Simulation summary

Formula & Case & Method & Remark & Binding energy (positive if bound) relative to a free H atom and a free F atom (Fermi level at the CBM of amorphous InGaZnO4) [eV] \\
\hline
O vacancy with extra H and F, near the a-SiO$_2$/a-InGaZnO$_4$ interface & 1.3 Å into the a-InGaZnO$_4$ from interface 1 & HISS & one site in one model; not checked against measurements & 7.69 \\